DFT results

RPBE//r2SCAN+rVV10 gives the reaction SiH3Cl(g) → SiH2Cl* + H* (dissociative adsorption; SiH2Cl goes to the Ge atom and H to the Si atom) at the two atoms of one dimer (bare Si and bare Ge) on H/Si(001)-(2×1), H-covered everywhere but the reaction site (periodic surface cell, 2.36 nm²) (remark: not checked against measurements) an adsorption energy prior to reaction, negative for binding of 0.01 eV and an E_rxn (product vs. separated reactants) of -1.45 eV. PBEsol on r2SCAN+rVV10 geometries gives a free-standing (001) film of 2 cation layers cut from polar orthorhombic (Pca21) Hf0.5Zr0.5O2 (polar axis c, Hf and Zr in alternate planes, with 2 H2O taken up on each face per 26 Å² cell) (remark: not checked against measurements; includes the effect of the field from its faces' net charge; it may have no barrier to the lower form; only metastable) a surface excess energy per unit area relative to the parent crystal and gaseous H2O at 0 K, averaged over both sides of -0.140 J/m² and an E − E_ref (ref.: bulk monoclinic P21/c with isolated H2O at 0 K) of -59.5 meV per cation. ωB97M-V//ωB97X-D3(BJ) predicts that the gas-phase dissociative ionization e⁻ + InCl(NMe2) → InCl + NMe2⁺ + 2 e⁻ (remark: not checked against measurements; a ground state's spin is unsure; the ion is taken intact, though it has a lower isomer) has a 0 K thermochemical limit for the reaction of 9.32 eV. r2SCAN+rVV10 on rescaled rev-vdW-DF2 geometries gives a layer of atomic O on the Al/Rh-terminated RhAl(110) surface (O areal density 5.3 atoms nm⁻²) (remark: the same calculation in rev-vdW-DF2 missed its lab check on pure metals) a mean adsorption energy per O atom (O taken from gaseous H2O minus H2, negative if exothermic) of -0.81 eV. r2SCAN+rVV10//rev-vdW-DF2 gives SiH2 on the mixed cobalt/silicon-terminated CoSi2 (110) surface (remark: the same calculation in rev-vdW-DF2 missed its lab check) an energy of formation from SiH4(g) and H2(g) of -0.96 eV. rev-vdW-DF2 gives the step in which adsorbed MoOCl3 and adsorbed B react to give adsorbed MoOCl2 and adsorbed BCl on Mo(110) (remark: this method puts whole depositions too far uphill) a surface reaction energy ΔE, each adsorbate in its own cell of 0.35 eV. HSE06 ΔSCF predicts that a Ge atom (bonded to 2 Si at 2.41 to 2.53 Å and 1 Ge at 2.44 Å; 2.0 Å from the defect's centre; 5.8 Å into the Si0.75Ge0.25 from the interface) at a Si vacancy (charge 0; 4.8 Å into the Si0.75Ge0.25 from the interface) in a stack of SiO2 on (001)-oriented Si0.75Ge0.25 strained to match the silicon lattice (remark: atoms' shifts narrowly missed their lab check; one small model of the interface; the alloy is an ordered stand-in) has an EB(Ge 2p) − ⟨EB⟩(Ge 2p inside defect-free Si0.75Ge0.25) of 0.02 eV. r2SCAN predicts that the Σ = 3 (77-8)_1/(-1-14)_2 asymmetrical [1-10] tilt boundary in b.c.c. tungsten (remark: this method missed its lab check) has an EGB of 1.294 J/m² and an interfacial excess volume per unit area of 0.13 angstrom.